DFT results

According to DFT-r2SCAN, Fe4 Hf1 Ta1 (P63mc, No. 186) has a ΔEf of -0.15 eV/atom.